Calculated properties

interstitial Ni in amorphous Y₂O₃, q = -1, ensemble mean over amorphous models, lowest-energy site in each; r²SCAN (remark: a learned potential made the glass; charge or spin leaves the guest in some cells); Bader charge of Ni -0.09 e; net spin moment 1 μB
AlMo₃ (space group Pm3̄n, cubic), nickel substitutional on molybdenum; r²SCAN; Bader charge of Ni -0.64 e; magnetic moment of Ni 0 μB; relaxation volume -3.0 Å³; shortest Ni-Mo distance 2.49 Å; shortest Ni-Al distance 2.70 Å
Pd2Si (space group P-62m), Ni migration by the interstitial mechanism; r²SCAN; Bader charge of Ni (at the transition state) -0.11 e; magnetic moment of Ni (at the transition state) 0 μB; relaxation volume (at the transition state) 22.8 Å³; shortest Ni-Si distance (at the transition state) 2.25 Å; shortest Ni-Pd distance (at the transition state) 2.54 Å
one Ni interstitial in porous carbon-doped oxide (SiCOH) with a methyl-to-Si ratio of 2/3, q = 0, ensemble mean over amorphous models, lowest-energy site in each; r²SCAN (remark: the glass is a bond-switching model); Bader charge of Ni 0.09 e; net spin moment 0.0 μB
TiSi2 (space group Cmcm), Ni migration by the vacancy mechanism, on Ti's site, paired with a vacancy of Ti, axes a < c < b; r²SCAN; Bader charge of Ni (in the lowest state) -1.81 e; magnetic moment of Ni (in the lowest state) 0 μB; relaxation volume (in the lowest state) 5.8 Å³; shortest Ni-Si distance (in the lowest state) 2.12 Å
bare NiSi(010), in the setting Pnma, whose b is the shortest axis, surface Ni atom (bonded to 4 Si, and to Cl and W of the adsorbate; 0.3 Å above the adsorbate-free surface's top heavy atom) beside reacted WCl5 (split into Cl4W (on Ni and Si) and Cl (on Si)), coverage 0.89 per nm²; r2SCAN on r2SCAN+rVV10 geometries (remark: the thin slab distorts; the surface is metastable, as it has a lower form; other products may be lower); Bader charge of Ni (ground state) -0.37 e; Bader charge of Ni (with the core hole, counting its charge) 0.00 e
interstitial Ni in amorphous Al₃O₃N, q = +1 e, averaged over the simulation cells; r²SCAN (remark: a learned potential made the glass); Bader charge of Ni (at the transition state of migration) 0.48 e; net spin moment (at the transition state of migration) 1 μB; distance from Ni to its nearest atom (at the transition state of migration) 1.86 Å; strain energy of the glass (at the transition state of migration) 3.25 eV
titanium monosilicide (space group Pnma, orthorhombic), nickel hopping between interstitial positions, b < c < a; r²SCAN; Bader charge of Ni (at the transition state) -1.13 e; magnetic moment of Ni (at the transition state) 0 μB; relaxation volume (at the transition state) 16.0 Å³; shortest Ni-Ti distance (at the transition state) 2.07 Å; shortest Ni-Si distance (at the transition state) 2.15 Å